* AlGa₂As₃ in Cmc2₁, No. 36: PBEsol lowest optical phonon at the zone centre (negative if imaginary) 56.77 cm⁻¹
* B₄N₃P in Cm, No. 8: PBEsol lowest optical phonon at the zone centre (negative if imaginary) 97.07 cm⁻¹
* HgZn₄Se₃Te₂ in R3m, No. 160: Stillinger-Weber (force field) lowest optical phonon at the zone centre (negative if imaginary) 30.70 cm⁻¹
* HgSnNP in P3m1, No. 156: PBE lowest optical phonon at the zone centre (negative if imaginary) 41.50 cm⁻¹